2H-WSe2 [P63/mmc], N on Se's site, 2H polytype, at the measured lattice, charge 0, C3v symmetry, local vibrational mode: the 2nd highest of 3, 2-fold degenerate by r2SCAN meta-GGA -> harmonic wavenumber 579 cm-1, harmonic wavenumber (from the fewer displacements used to compare functionals) 582 cm-1, harmonic wavenumber (¹⁵N in place of ¹⁴N at the defect's N) 560 cm-1
Si, sulfur-gold pair (S_Si–Au_Si), charge +1, spin 1, about C3v symmetry, nucleus: Si with 3 Si at 2.33 to 2.34 Å and 1 Au at 2.40 Å, 2.4 Å from the atom with the most spin, mean of 3 alike by DD-PBE0 on HSE06 geometries (remark: the ground state is unsure) -> net spin on the atom (in its Voronoi cell) 0.240 electrons